At the r2SCAN level, ZrAuZn (P6$_3$/mmc) shows a width of the energy range where the principal components of Re ε differ in sign of 0.00 eV and an average interband ε₂ between 800 and 2500 nm of 32.